DFT results

crystal & space group & method & E$_{surf}$ [J/m^2] \\
\hline
trigonal Hf$_{4}$TlGaPbN$_{2}$(0001) surface & P3m1 & DFT (r2SCAN) & 0.33 \\
hexagonal TmHfN$_{2}$(10-11) surface & P6$_{3}$/mmc & DFT (r2SCAN) & 1.97 \\
rhombohedral Zr$_{2}$VRe$_{3}$(01-12) surface & R-3m & DFT (r2SCAN) & 3.03 \\
tetragonal PbLaS(102) surface & P4/nmm & r²SCAN+rVV10 & 0.69 \\